Sc3CuIn2 intermetallic (P4/mmm) by r2SCAN => shear modulus 43.9 GPa, modulus of elasticity 111 GPa, transverse contraction ratio 0.26, mass density 5.76 g/cm³, bulk modulus (K) 78.8 GPa, universal anisotropy index (5G_V/GR + KV/KR − 6) 0.77
Y4InC2Bi (P-6m2) by r2SCAN => shear modulus 47.4 GPa, modulus of elasticity 118 GPa, transverse contraction ratio 0.25, mass density 6.38 g/cm³, bulk modulus (K) 79.3 GPa, universal anisotropy index (5G_V/GR + KV/KR − 6) 0.07
Ba3P3I2 (Pnma) by r2SCAN+rVV10 => shear modulus 17.7 GPa, modulus of elasticity 44.9 GPa, transverse contraction ratio 0.26, mass density 4.54 g/cm³, bulk modulus (K) 31.7 GPa, universal anisotropy index (5G_V/GR + KV/KR − 6) 0.28
K3ZnH5 (I4/mcm) by r2SCAN => shear modulus 12.9 GPa, modulus of elasticity 31.3 GPa, transverse contraction ratio 0.21, mass density 2.01 g/cm³, bulk modulus (K) 17.9 GPa, universal anisotropy index (5G_V/GR + KV/KR − 6) 0.17
strontium cobalt oxide Sr6Co4O13 (C2/m) by r2SCAN+U => shear modulus 57.0 GPa, modulus of elasticity 147 GPa, transverse contraction ratio 0.29, mass density 5.36 g/cm³, bulk modulus (K) 119 GPa, universal anisotropy index (5G_V/GR + KV/KR − 6) 0.83
SiAs (Cmc21) by r2SCAN+rVV10 => shear modulus 22.5 GPa, modulus of elasticity 55.2 GPa, transverse contraction ratio 0.22, mass density 3.72 g/cm³, bulk modulus (K) 24.1 GPa, universal anisotropy index (5G_V/GR + KV/KR − 6) 4.1; vs experimental value: SiAs (C2/m): density = 3.76 g/cm³
Sr3Zn2In2 intermetallic (C2/m) by r2SCAN => shear modulus 11.7 GPa, modulus of elasticity 31.4 GPa, transverse contraction ratio 0.33, mass density 4.76 g/cm³, bulk modulus (K) 30.5 GPa, universal anisotropy index (5G_V/GR + KV/KR − 6) 6.3
YMnRh2 intermetallic (Fm-3m) by r2SCAN => shear modulus 53.7 GPa, modulus of elasticity 142 GPa, transverse contraction ratio 0.32, mass density 8.58 g/cm³, bulk modulus (K) 135 GPa, universal anisotropy index (5G_V/GR + KV/KR − 6) 0.01
MnBPO4(OH)2 (P3221) by r2SCAN+U => shear modulus 42.4 GPa, modulus of elasticity 110 GPa, transverse contraction ratio 0.29, mass density 3.03 g/cm³, bulk modulus (K) 88.7 GPa, universal anisotropy index (5G_V/GR + KV/KR − 6) 0.15
La3Mg3PdAu2 intermetallic (P-62m) by r2SCAN => shear modulus 18.9 GPa, modulus of elasticity 51.5 GPa, transverse contraction ratio 0.36, mass density 7.30 g/cm³, bulk modulus (K) 61.5 GPa, universal anisotropy index (5G_V/GR + KV/KR − 6) 0.81
Ag2Te4O11 (P-1) by r2SCAN => shear modulus 40.3 GPa, modulus of elasticity 106 GPa, transverse contraction ratio 0.31, mass density 6.66 g/cm³, bulk modulus (K) 89.0 GPa, universal anisotropy index (5G_V/GR + KV/KR − 6) 4.3
Mg(VO)2(PO4)2 (C2/m) by r2SCAN+U => shear modulus 41.4 GPa, modulus of elasticity 105 GPa, transverse contraction ratio 0.26, mass density 3.16 g/cm³, bulk modulus (K) 55.8 GPa, universal anisotropy index (5G_V/GR + KV/KR − 6) 3.2
Co5Ni (C2/m) by r2SCAN => shear modulus 98.6 GPa, modulus of elasticity 256 GPa, transverse contraction ratio 0.30, mass density 9.10 g/cm³, bulk modulus (K) 209 GPa, universal anisotropy index (5G_V/GR + KV/KR − 6) 1.7
C16H20O (P21) by r2SCAN+rVV10 => shear modulus 4.5 GPa, modulus of elasticity 11.8 GPa, transverse contraction ratio 0.32, mass density 1.20 g/cm³, bulk modulus (K) 10.3 GPa, universal anisotropy index (5G_V/GR + KV/KR − 6) 0.96
EuNiIn4 intermetallic (Cmcm) by r2SCAN => shear modulus 34.3 GPa, modulus of elasticity 86.9 GPa, transverse contraction ratio 0.27, mass density 8.17 g/cm³, bulk modulus (K) 61.7 GPa, universal anisotropy index (5G_V/GR + KV/KR − 6) 0.39
La5SnBi4 intermetallic (I4/m) by r2SCAN+rVV10 => shear modulus 23.9 GPa, modulus of elasticity 62.3 GPa, transverse contraction ratio 0.30, mass density 7.59 g/cm³, bulk modulus (K) 52.3 GPa, universal anisotropy index (5G_V/GR + KV/KR − 6) 2.8